Calculated properties

1. vapor-phase conversion of Ni(PF₃)₃ into Ni(C₂H₅)I(PF₃)₃ via CH₃CH₂I oxidative addition: transition-state theory with Eckart tunneling on ωB97M-V//ωB97X-D3(BJ) (remark: this method missed its lab check on rates; may be far slower at low pressure; backside and radical paths weren't searched) common logarithm of the high-pressure limiting rate coefficient in cm³ molecule⁻¹ s⁻¹ at 100 °C -24.6, common logarithm of the high-pressure limiting rate coefficient in cm³ molecule⁻¹ s⁻¹ at 200 °C -22.7, common logarithm of the high-pressure limiting rate coefficient in cm³ molecule⁻¹ s⁻¹ at 300 °C -21.4, common logarithm of the high-pressure limiting rate coefficient in cm³ molecule⁻¹ s⁻¹ at 400 °C -20.5
2. gas-phase protolysis Ta(N(CH₃)₂)5 + H₂O₂ → Ta(N(CH₃)₂)4(OOH) + HN(CH₃)₂: transition-state theory with Eckart tunneling on r2SCAN-D4//ωB97X-D3(BJ) (remark: the same calculation in ωB97M-V missed its lab check on rates; part of the path wasn't followed, so the barrier may be higher; overstated, as the saddle lies below the reactants) common logarithm of the high-pressure limiting rate coefficient in cm³ molecule⁻¹ s⁻¹ at 100 °C -9.6, common logarithm of the high-pressure limiting rate coefficient in cm³ molecule⁻¹ s⁻¹ at 200 °C -10.5, common logarithm of the high-pressure limiting rate coefficient in cm³ molecule⁻¹ s⁻¹ at 300 °C -11.2, common logarithm of the high-pressure limiting rate coefficient in cm³ molecule⁻¹ s⁻¹ at 400 °C -11.8